Simulation summary

According to HSE06+D3, Al5Dy3O12 (Ia-3d, No. 230) (remark: 4f levels left out) has a calculated bandgap of 6.26 eV. At the HSE06 level, HPSr2 (P21/c, No. 14) shows a calculated bandgap of 2.30 eV. At the r2SCANh level, AgAsCu2Te4 (I-42m, No. 121) shows a calculated bandgap of 0.00 eV. At the HSE06 level, AgSbSe3 (Pnma, No. 62) (remark: without spin-orbit coupling) shows a calculated bandgap of 0.00 eV. At the HSE06 level, GdKO3Pd (C2/m, No. 12) shows a calculated bandgap of 3.03 eV. At the HSE06 level, O24OsSn11 (Pmmm, No. 47) shows a calculated bandgap of 1.37 eV. At the HSE06 level, Cu3HgTe2 (C2/m, No. 12) shows a calculated bandgap of 0.00 eV. According to HSE06+D3, Ag2GeMgTe4 (I-42m, No. 121) has a calculated bandgap of 0.92 eV.